| crystal | space group | system | method | volume per atom [A^3/atom] |
|---|---|---|---|---|
| BaCdCu2P2 | P-3m1 | - | r²SCAN | 19.4 |
| ordered Mg0.5Hg0.5GeAs1.5P0.5 | P1 | - | r²SCAN | 24.2 |
| YV2Sn2 intermetallic | I4/mmm | - | HSE | 20.5 |
| AlB3N4 | P-43m | at 8 GPa | GGA-PBEsol | 6.8 |